Simulation summary

* Cu1 O1 P1 Th1(100) surface (P4/nmm), 11.6-Å-thick slab: DFT-PBEsol surface energy 1.6 J/m²
* ordered Hf₀.₅Ti₀.₅Si₂ (F222): PET-OMAD-S (machine-learned potential) lowest optical phonon at the zone centre (negative if imaginary) 139.3 cm⁻¹
* Ba2Pd6SiAs (R-3m), neutral Pd vacancy, 30-atom cell, from the pure elements: DFT-PBEsol formation energy 1.0 eV
* Ca2 Ga1 Pt2 Sn3(010) surface (Cm), 4.4-Å-thick slab: DFT-PBEsol computed band gap 0.0 eV
* Ca3 Pd2 (R3̄), Ca(Pd)⁰ center, 30-atom supercell: DFT-r2SCAN density of states within about 0.4 eV of the Fermi level 0.478 states/eV per atom
* Y3CuGeS7 (P63), Cl substituting for S (site 2 of 3), 1 in 28: DD-RSH-CAM (remark: doubtful) computed widest gap near the Fermi level 1.333 eV [measured: undoped Y3CuGeS7 (hexagonal, P63): band gap = 2.12 eV (approximate value)]
* Pt2 Si2 Zr1 (Fmmm): DFT-r2SCAN (remark: doubtful: the cells may differ in a second way, such as a distortion that only some of them made, so their differences needn't come from the stated change) density of states within about 0.4 eV of the Fermi level 0.493 states/eV per atom
* Se3 Sn2 (R3̄m), Snᵢ⁰ center, 35-atom supercell: rSCAN density of states within about 0.4 eV of the Fermi level 0.422 states/eV per atom